Simulation summary

We ran SOGGA on the rhombohedral ScCaSe₂ (101̄0) surface (space group R3̄m) (slab thickness = 3.4 Å) and found that its near-Fermi-level density of states (DOS, window half-width ≈ 0.2 eV) is 0.851 states/eV per atom.